Calculated properties

amorphous HfO2 with 6.7 OH per nm², tetraisopropoxohafnium adsorbed on a full inhibitor layer of aniline (bound by aniline + OH* → C6H6N* + H2O; 4.2 per nm²), less one molecule per cell,, 1.19 nm² cell | HSE06-D3(BJ)//r2SCAN+rVV10 (remark: not checked against measurements; crowded by its periodic images; one patch of a glass that a learned potential made) | molecular adsorption energy (negative if bound): -1.15 eV
clean Ru(0001), Si(NCO)4 adsorbed, 1.01 nm² cell | rev-vdW-DF2//r2SCAN+rVV10 (remark: this method missed its lab check on desorption) | molecular adsorption energy (negative if bound): -2.38 eV
clean Cu(111), TiBr4 adsorbed on a full inhibitor layer of aniline (bound by aniline → C6H6N* + ½ H2; 5.4 per nm²), 1.48 nm² cell | r2SCAN+rVV10 (remark: not checked against measurements) | molecular adsorption energy (negative if bound): -0.41 eV
a-Si₃N₄ surface bearing 4.3 NH₂ groups and 4.3 NH groups per nm², bis(N,N'-diisopropylacetamidinato)cobalt adsorbed, 2.33 nm² cell | HSE06-D3(BJ)//r2SCAN+rVV10 (remark: not checked against measurements; one patch of a glass that a learned potential made; the slab has a lower form) | molecular adsorption energy (negative if bound): -1.39 eV